Calculated properties

crystal & space group & system & theory & remark & formation enthalpy [eV atom⁻¹] \\
\hline
RbKC2O2 & Cmcm & - & LDA & doubtful: it includes the strain energy of another functional's geometry & -0.96 \\
Sr2CuO3 & Immm & - & vdW-DF-C09 & - & -2.44 \\
AgSn4 & Ccce & - & PBEsol & - & -0.02 \\
1T-CoSe2 & - & free-standing 2D crystal, 1 layer & rVV10 & - & -0.11 \\
La2Zn2SiGe & C222_1 & - & SOGGA & - & -0.67 \\
Co8B3C & C2/m & - & PBEsol & doubtful: the cell's symmetry or starting geometry may have kept it from a lower structure & -0.05 \\
Ca3RhSn3 & C2/m & - & PET-OMat-S (machine-learned potential) & - & -0.66 \\
RuSn2 & I4/mcm & - & r2SCAN+rVV10 & - & -0.14 \\
HfAu4Ga & Cmmm & - & HSE06 & doubtful: it includes the strain energy of another functional's geometry & -0.39 \\
Mn2NiPtS4O16 & C2/m & - & r2SCAN & doubtful: it includes the strain energy of another functional's geometry & -1.31 \\
Ta2Te3 & P21/m & - & SCAN+rVV10 & doubtful: it includes the strain energy of another functional's geometry & -0.27 \\
ordered Ta1.5Nb1.5Mo & R-3m & - & PBEsol & - & -0.05 \\